Simulation summary

K4Al3Si3O12Cl sodalite
functional: DD-r²SCANH
offset of the lowest direct gap above the band gap computed with DD-r²SCANH: 0.00 eV